formula	symmetry	case	method	remark	surface energy [J/m²]
Ti2VSi2Ge(010) surface	Cmmm	6.4 Å film	r2SCAN meta-GGA	doubtful	1.07
CaHf4Zn5(110) surface	P4/mmm	4.7 Å film	PET-OMAD-S (machine-learned potential)	-	1.53
Al2NP(110) surface	Pmc21	12.0 Å film	HISS	doubtful: it includes the strain energy of another functional's geometry	0.94
PtAu3In2(100) surface	C2/m	19.0 Å film	OFR2	doubtful: it includes the strain energy of another functional's geometry	0.99
PtBiSb(001) surface	P213	9.9 Å film	DFT-LDA	doubtful: it includes the strain energy of another functional's geometry	0.91
Ag2NiGaF8	Cmmm	(010) surface, 11.1 Å film	SevenNet-0 (machine-learned potential)	-	0.10
Al2PAs	P-6m2	(11-20) surface, 9.1 Å film	DFT-LDA	doubtful: it includes the strain energy of another functional's geometry	0.41
CaLaPdAu(110) surface	F-43m	10.2 Å film	HSE06 hybrid DFT	doubtful: it includes the strain energy of another functional's geometry	0.75